ThP4O12 (space group P-1, triclinic) by r2SCAN → mh at 30° to the (100) plane normal 6.0 m0, hole mass along an axis tilted 10° from [111] 22 m0
Ba7Ti2Ta4O21 (space group R-3m, rhombohedral) by r²SCAN with spin–orbit coupling → valence-band spin splitting 0.00 meV, linear spin-splitting coefficient for holes 0.00 eV Å, conduction-band spin splitting Δc 0.00 meV, CB spin-splitting coefficient α 0.00 eV Å
SrYSi3 (space group Cmcm, orthorhombic) by r2SCAN → product of resistivity and electron mean free path along the least favourable axis 37.6 ×10⁻¹⁶ Ω m²
K2PbSnBr6 (space group R3, rhombohedral) by r²SCAN+rVV10 shifted to the HSE06 gap → theoretical absorption onset relative to the band gap 0.02 eV, direct absorption edge (α = 10 μm⁻¹) 3.13 eV, linear absorption coefficient (direct transitions, 589 nm) 0.00 per μm, photovoltaic efficiency limit of a 0.5 μm film from direct optical transitions 9.6 %